Simulation summary

| compound | symmetry | system | theory | remark | result |
|---|---|---|---|---|---|
| Ag2GeTeS2 | Imm2 | electrons in the conduction band | HSE06 with spin–orbit coupling | - | max. power factor/τ (T = 300 K) 12 ×10¹⁰ W/(m K² s); max. power factor/τ (T = 600 K) 32 ×10¹⁰ W/(m K² s); max. power factor/τ (T = 900 K) 50 ×10¹⁰ W/(m K² s) |
| Ca5Si3 | I4/mcm | - | DFT-r2SCAN | may be too low, without LO-TO splitting | maximum phonon frequency 387 cm^-1 |